Compound, Case, Theory, Remark, Principal ²⁷Al hyperfine coupling of smallest magnitude [MHz], ²⁷Al principal hyperfine constant Aii (middle in magnitude) [MHz], ²⁷Al principal hyperfine constant Aii (largest in magnitude) [MHz]
α-Al₂O₃, "complex formed by a nitrogen-on-oxygen substitution and an oxygen monovacancy (NO–VO), charge +2, spin 1/2, about C1 symmetry, nucleus: Al with 5 O at 1.86 to 1.97 Å and 1 N at 2.00 Å, 2.0 Å from the atom with the most spin", HSE06, the isotropic part lacks core polarization, -5.23, -12.2, -12.3
w-AlN, "germanium-on-nitrogen substitution (GeN), charge 0, spin 1/2, about C1 symmetry, nucleus: Al with 3 N at 1.87 to 1.89 Å and 1 Ge at 2.24 Å, 2.24 Å from the atom with the most spin", HSE06, the isotropic part lacks core polarization, -5.55, -11.2, -11.9